Simulation summary

| Compound | Symmetry | Functional | Remark | Mixing energy relative to Se and S in the C2221 structure [meV per atom] |
|---|---|---|---|---|
| SeS₇ | P1 | PBEsol+D3 | doubtful: it includes the strain energy of another functional's geometry | 8.395 |